| crystal | symmetry | functional | result |
|---|---|---|---|
| tetragonal FeWO4Cl | P4/nmm | r2SCAN+U+rVV10 | 3p orbital population per Cl atom (occupied states) 5.6; mean energy of the filled chlorine 3p states measured from the valence band edge -1.09 eV |
| orthorhombic MgScGaS4 | Imma | r2SCAN | 3d orbital population per Sc atom (occupied states) 1.6; 4s orbital population per Ga atom (occupied states) 0.9; mean energy of the filled gallium 4s states measured from the valence band edge -7.76 eV; 4p orbital population per Ga atom (occupied states) 1.6; 3p orbital population per S atom (occupied states) 4.9; mean energy of the filled sulfur 3p states measured from the valence band edge -2.15 eV |
| monoclinic Ba(SeH)I | C2/m | r2SCAN+rVV10 | 5p orbital population per Ba atom (occupied states) 6.0; mean energy of the filled barium 5p states measured from the valence band edge -12.15 eV; 1s orbital population per H atom (occupied states) 0.8; mean energy of the filled hydrogen 1s states measured from the valence band edge -5.40 eV; 4p orbital population per Se atom (occupied states) 5.0; mean energy of the filled selenium 4p states measured from the valence band edge -1.23 eV |
| needle-like SrHfSe3 | Pnma | r2SCAN+rVV10 | 5d orbital population per Hf atom (occupied states) 2.7; 4p orbital population per Se atom (occupied states) 4.9; mean energy of the filled selenium 4p states measured from the valence band edge -2.12 eV |
| tetragonal Zr4AlAs | P4/mcc | r2SCAN | 4p orbital population per As atom (occupied states) 3.6; occupied As 4p band center relative to the Fermi level -4.10 eV |
| Ba2GaSbS5 | Cmc21 | r2SCAN+rVV10 | 5p orbital population per Ba atom (occupied states) 6.0; mean energy of the filled barium 5p states measured from the valence band edge -12.28 eV; 4s orbital population per Ga atom (occupied states) 1.0; mean energy of the filled gallium 4s states measured from the valence band edge -7.61 eV; 4p orbital population per Ga atom (occupied states) 1.7; 5s orbital population per Sb atom (occupied states) 1.9 |
| triclinic C12H14Cl2N2Pd | P-1 | r2SCAN+rVV10 | 2p orbital population per N atom (occupied states) 3.3; mean energy of the filled nitrogen 2p states measured from the valence band edge -5.21 eV; 1s orbital population per H atom (occupied states) 0.7; mean energy of the filled hydrogen 1s states measured from the valence band edge -5.55 eV; 4d orbital population per Pd atom (occupied states) 8.7; mean energy of the filled palladium 4d states measured from the valence band edge -1.57 eV |
| cubic Cu3Sn4O12 | Im-3 | r2SCAN | 2p orbital population per O atom (occupied states) 5.0; occupied O 2p band center relative to the Fermi level -3.74 eV |
| orthorhombic La7Te | Cmcm | r2SCAN | 5d orbital population per La atom (occupied states) 2.2; occupied La 5d band center relative to the Fermi level -0.96 eV; 4f orbital population per La atom (occupied states) 0.1; occupied La 4f band center relative to the Fermi level -0.74 eV; 5s orbital population per Te atom (occupied states) 1.6; occupied Te 5s band center relative to the Fermi level -12.11 eV |
| rhombohedral Ni4Al3Ge | R3 | r2SCAN | 3d orbital population per Ni atom (occupied states) 8.9; occupied Ni 3d band center relative to the Fermi level -2.62 eV; 3p orbital population per Al atom (occupied states) 2.4; occupied Al 3p band center relative to the Fermi level -4.74 eV; 4s orbital population per Ge atom (occupied states) 1.3; occupied Ge 4s band center relative to the Fermi level -9.97 eV |
| trigonal TaMo3Ga2C2 | P3m1 | r2SCAN | 4p orbital population per Ga atom (occupied states) 2.1; occupied Ga 4p band center relative to the Fermi level -3.64 eV; 2p orbital population per C atom (occupied states) 3.1; occupied C 2p band center relative to the Fermi level -5.73 eV |
| trigonal Rb3NaBe2H8 | P-3m1 | r2SCAN | 4p orbital population per Rb atom (occupied states) 6.0; mean energy of the filled rubidium 4p states measured from the valence band edge -9.60 eV; 1s orbital population per H atom (occupied states) 1.2; mean energy of the filled hydrogen 1s states measured from the valence band edge -1.26 eV |
| GdLuCu2O2S2 | P4mm | r2SCAN | 5d orbital population per Gd atom (occupied states) 1.3; mean energy of the filled gadolinium 5d states measured from the valence band edge -4.30 eV; 4f orbital population per Gd atom (occupied states) 7.1; mean energy of the filled gadolinium 4f states measured from the valence band edge -4.32 eV; 5d orbital population per Lu atom (occupied states) 1.3; mean energy of the filled lutetium 5d states measured from the valence band edge -4.34 eV |
| orthorhombic Ca3SbP | Cmcm | r2SCAN+rVV10 | 5s orbital population per Sb atom (occupied states) 1.8; mean energy of the filled antimony 5s states measured from the valence band edge -8.37 eV; 5p orbital population per Sb atom (occupied states) 4.9; mean energy of the filled antimony 5p states measured from the valence band edge -1.49 eV; 3p orbital population per P atom (occupied states) 5.0; mean energy of the filled phosphorus 3p states measured from the valence band edge -1.60 eV |
| cubic NpIn7 | Fm-3m | r2SCAN | 6d orbital population per Np atom (occupied states) 2.7; occupied Np 6d band center relative to the Fermi level -2.40 eV; 5f orbital population per Np atom (occupied states) 4.1; occupied Np 5f band center relative to the Fermi level -1.32 eV; 5s orbital population per In atom (occupied states) 1.2; occupied In 5s band center relative to the Fermi level -4.82 eV |
| orthorhombic Zr3NiPt2Zn2Al | Amm2 | r2SCAN | 4d orbital population per Zr atom (occupied states) 3.2; occupied Zr 4d band center relative to the Fermi level -2.57 eV; 3d orbital population per Ni atom (occupied states) 8.9; occupied Ni 3d band center relative to the Fermi level -2.02 eV; 5d orbital population per Pt atom (occupied states) 8.9; occupied Pt 5d band center relative to the Fermi level -4.20 eV |